Calculated properties

osbornite (TiN), (001) facet, 10.5 Å thick layer; AM05; electron work function 2.77 eV [experiment: TiN (Fm-3m): work function = 4.7 eV]
Bi3 Sb1 Te6 (Cm); r²SCAN+D4; calculated Eg (direct) 0.347 eV
Ge1 Sb2 Se4 (R3m); DFT (LDA) (remark: doubtful: the gap is so narrow that the bands may be crossed or inverted); calculated Eg (direct) 0.279 eV
cubic AlP, (110) facet, 7.8 Å thick layer; PBE+D3(BJ); EA 4.22 eV